Computed values

| Formula | System | Functional | Result |
|---|---|---|---|
| Hf single atom + V_S(top) in free-standing 1H-TaS2 monolayer | transition state for permeation through the layer | rev-vdW-DF2 | height above the sheet's mid-plane 1.19 Å; Bader charge of Hf 1.75 e; Hirshfeld moment of Hf 0.00 μB; net spin moment 0 μB; shortest Hf-S distance 2.46 Å; shortest Hf-Ta distance 2.73 Å |
| lone calcium adatom on suspended monolayer 1H-WSe2 with a tungsten monovacancy | transition state for permeation through the layer | r2SCAN+rVV10 | height above the sheet's mid-plane 2.15 Å; Bader charge of Ca 1.45 e; Hirshfeld moment of Ca 0.01 μB; net spin moment 2 μB; shortest Ca-Se distance 2.58 Å; deformation energy of the sheet 1.77 eV |